DFT results

According to r²SCAN, Mn2Pt9Cu (space group P4/mmm) (remark: metallic, and in good metals electrons carry most of the heat) has a K/μ of 2.73, a longitudinal wave velocity of 4.37 km/s, a transverse wave speed cT of 2.17 km/s, an average sound velocity of 2.43 km/s, a characteristic Debye temperature Θ of 295 K and a minimum lattice thermal conductivity of 0.80 W/(m K).
At the r²SCAN level, Mg2IrBi (space group P4/mmm) shows a distance between the nearest magnesium and iridium atoms of 2.68 Å and a nearest-neighbour Bi–Bi distance of 3.19 Å.
According to r²SCAN, Zr4O5N2 (space group I4cm) has an elastic constant C11 of 439 GPa, an elastic constant C12 of 129 GPa, an elastic constant C13 of 123 GPa, an elastic constant C33 of 426 GPa, an elastic constant C44 of 92.5 GPa and an elastic constant C66 of 98.4 GPa.
At the r²SCAN level, Sr2Ir3AuGa4 (space group P-4m2) shows an occupation n_4p per Ga atom of 2.2 and a barycentre of the filled part of the Ga 4p band referenced to the Fermi energy of -3.42 eV.
According to r2SCAN+rVV10, FrPt2S3 (space group R-3m) has an occupation n_5d per Pt atom of 8.6, a band center ε_5d − E_VBM of occupied Pt states of -2.62 eV, an occupation n_3p per S atom of 4.5 and a band center ε_3p − E_VBM of occupied S states of -3.28 eV.
At the r²SCAN level, YbCo5P3 (space group Pnma) shows a local magnetic moment on Yb of 0.30 μB.
At the r2SCAN+U level, Cs2CrPu3O12 (space group C2/m) shows a magnitude of the Cr spin magnetic moment with spin-orbit coupling of 2.26 μB, a magnitude of the O spin magnetic moment with spin-orbit coupling of 0.11 μB and a spin contribution to the total magnetic moment with SOC of 7.81 μB per formula unit.
According to r²SCAN, NaCd6F12 (space group R-3) has an unscreened Drude plasma frequency ħω_p of 2.49 eV, a lowest unscreened intraband plasma energy over electric-field directions of 2.42 eV, a lowest plasmon energy of 1.73 eV, a spectral width of the transmission window above the plasmon of 5.26 eV, a solar absorptance αs (opaque) of 62 % and a luminous transmittance of a 10 nm thick film of 98 %.